PBEsol gives the point defect V<sub>Nb</sub><sup>0</sup> (next to 3 Al, 12 Fe and 1 Ta) in TaNb<sub>2</sub>Fe<sub>8</sub>Al (No. 156) (36-atom supercell) a DOS near E<sub>F</sub> (about ±0.4 eV) of 1.196 states/eV per atom, a spin polarisation of the electronic states near the Fermi level of -2.59 %, a M<sub>tot</sub> per cell of 18.15 μB and a largest local spin magnetic moment μ<sub>spin</sub> of 1.198 μB.
BLYP gives HfCoPdIn (F-43m) a DOS near E<sub>F</sub> (about ±0.4 eV) of 0.740 states/eV per atom and a largest local spin magnetic moment μ<sub>spin</sub> of 0.482 μB.
r2SCAN+rVV10 gives the point defect Pd<sub>Cr</sub> in Cr<sub>3</sub>Si (trichromium silicide) (No. 223) (sublattice concentration 1/24) a DOS near E<sub>F</sub> (about ±0.4 eV) of 0.722 states/eV per atom.
PBEsol predicts that the point defect Ni<sub>Al</sub><sup>0</sup> in LaPtNiAl (No. 160) (32-atom supercell) has a DOS near E<sub>F</sub> (about ±0.4 eV) of 0.568 states/eV per atom.
HISS gives Mn2FeAl3 (P4/mmm) a DOS near E<sub>F</sub> (about ±0.4 eV) of 0.317 states/eV per atom, a spin polarisation of the electronic states near the Fermi level of -45.88 % and a largest local spin magnetic moment μ<sub>spin</sub> of 3.894 μB.
r²SCAN predicts that Mn substituting for Nb in Nb2GaC MAX phase (P63/mmc) (1 in 16) has a DOS near E<sub>F</sub> (about ±0.4 eV) of 0.384 states/eV per atom, a spin polarisation of the electronic states near the Fermi level of 0.34 %, a M<sub>tot</sub> per cell of 2.579 μB and a largest local spin magnetic moment μ<sub>spin</sub> of 3.020 μB.
rev-vdW-DF2 predicts that Te incorporated on the S sublattice (site 7 of 7) in W₃ReS₇Se (P3m1) (1 in 21) has a DOS near E<sub>F</sub> (about ±0.4 eV) of 0.220 states/eV per atom.
PBEsol gives LuCuO<sub>3</sub> (No. 167) a DOS near E<sub>F</sub> (about ±0.4 eV) of 0.281 states/eV per atom.